HSE06+rVV10 on r2SCAN+rVV10 geometries run on one Re atom on free-standing graphene with a six-atom hole (one ring) whose 6 rim atoms are replaced by O (remark: the same calculation in r2SCAN+rVV10 missed its lab check; a second code binds it more weakly) finished: energy relative to the free atom (at the transition state for passing through) = 0.31 eV
HSE06+rVV10 on r2SCAN+rVV10 geometries run on one Ni atom on free-standing monolayer 1H-WSe2 with one W vacancy (remark: the same calculation in r2SCAN+rVV10 missed its lab check; the saddle is unconfirmed) finished: energy relative to the free atom (at the transition state for passing through) = -6.13 eV, energy relative to an adatom on the pristine sheet (at the transition state for passing through) = -4.34 eV